Computed values

Q: What does r2SCAN give for Zr₅GaSb₃ in P6₃/mcm?
A: The −ΔE_rxn for H₂ uptake is 0.60 eV per molecule and the H₂ mass uptake (step 1) is 0.68 %.

Task: estimate the PBE result for Lu₂Pt₂Pb in P4/mbm.
Answer: mass per unit volume 14.35 g/cm^3, E_compound − E_competing phases 18 meV per atom, E_coh per atom 5.47 eV atom⁻¹ and total DOS at the Fermi energy 0.45 per eV per atom

Q: What does PBEsol give for CoO(OH) in R3m?
A: The enthalpy of formation is -1.14 eV atom⁻¹.

Task: estimate the r2SCAN result for Cs7Fe4As4Br5 in P4/mmm.
Answer: enthalpy of formation -1.19 eV atom⁻¹

Q: What does r2SCAN give for WB₃P₅ in P6₃mc?
A: The enthalpy of formation is -0.43 eV atom⁻¹.

Task: estimate the r2SCAN+rVV10 result for defect chalcopyrite ZnGa2S4 in I-4.
Answer: enthalpy of formation -0.89 eV atom⁻¹

Q: What does r2SCAN give for CsBaBi in Pnma?
A: The enthalpy of formation is -0.93 eV atom⁻¹.

Q: What does a learned potential, Reuss's bound at 300 K, on a structure that the potential relaxed and DFT didn't give for ReOs₆ in Pnma?
A: The bulk modulus in the Reuss approximation at 300 K computed with a machine-learned force field is 404 GPa.

Task: estimate the HSE06+D3 result for vanadium phosphorus triselenide in R3̄.
Answer: enthalpy of formation -0.71 eV atom⁻¹

Q: What does r2SCAN give for wolframite-type manganese molybdate?
A: The mass per unit volume is 5.32 g/cm^3 and the E_coh per atom is 5.53 eV atom⁻¹.
In the lab, MnMoO4 (C2/m) shows a density of 4.05 g/cm³.

Task: estimate the r2SCAN+rVV10 result for Sr2VO3Cl in P4/nmm.
Answer: volume per atom 15.5 Å^3/atom

Q: What does r2SCAN+rVV10 give for InGa₄BiSb₄ in I4̄?
A: The mass per unit volume is 5.99 g/cm^3, the E_compound − E_competing phases is 14 meV per atom and the E_coh per atom is 3.01 eV atom⁻¹.

Q: What does r2SCAN give for Fe₄Ni₄C in I4/mmm?
A: The site magnetic moment (max.) is 2.60 μB, the spontaneous magnetization is 1.61 T, the unsigned degree of spin polarisation at E_F is 31 % and the FM stabilisation energy against the most favourable competing order is 79 meV per magnetic atom.

Task: estimate the r2SCAN+rVV10 result for Cs₂AgNbS₄ in Fddd (remark: the crystal is unstable).
Answer: −ΔE_rxn for O₂ uptake 4.89 eV per molecule

Q: What does r2SCAN give for NiFeCr4S8 in P2/m?
A: The mass per unit volume is 4.19 g/cm^3, the E_compound − E_competing phases is 25 meV per atom and the E_coh per atom is 4.24 eV atom⁻¹.

Q: What does r2SCAN give for Ba₂MnSiN₅ in Cc?
A: The mass per unit volume is 5.17 g/cm^3 and the E_coh per atom is 4.73 eV atom⁻¹.

Q: What does PBE give for ScHf₂B₂O in Cmmm?
A: The net spin moment is 0.00 μB per atom.

Q: What does an optimally tuned hybrid (PBE-based) give for Ca₄OCl₆ in P6₃mc?
A: The theoretical lowest direct band gap minus fundamental band gap from the optimally tuned hybrid is 0.04 eV, the tuned fraction of short-range exact exchange is 28.2 % and the spread of the Wannier function used for tuning is 1.19 Å².

Q: What does PBE give for Ca₄LaMg₄In in P4/mmm?
A: The volume per atom is 30.7 Å^3/atom.

Q: What does r2SCAN+U give for LiPdCrF₆ in P4₂nm?
A: The mass per unit volume is 4.41 g/cm^3.

Task: estimate the r2SCANh result for CaCuN in P4/nmm (treated as non-magnetic).
Answer: theoretical band gap 0.62 eV

Q: What does r2SCAN give for K₄NiO₄ in P4₂/nmc?
A: The net spin moment is 0.00 μB per atom.

Q: What does r2SCAN+rVV10 give for Ba2S3 in I41md?
A: The net spin moment is 0.00 μB per atom.

Q: What does r2SCAN give for TlPoF5 in P1?
A: The mass per unit volume is 6.80 g/cm^3 and the E_coh per atom is 3.47 eV atom⁻¹.